Computed values

| Compound | Space group | Case | Functional | Acoustic phonons' share of the holes' resistance, to the nearest 5% [%] | Holes' density-of-states mass on HSE06's bands [mₑ] |
|---|---|---|---|---|---|
| chalcopyrite BeCN2 | I-42d | carriers: holes | PBEsol, with HSE06's band energies | 30 | 0.63 |
| WMoSe2S2 | P-6m2 | carriers: holes | PBEsol, with HSE06's band energies | 10 | 0.85 |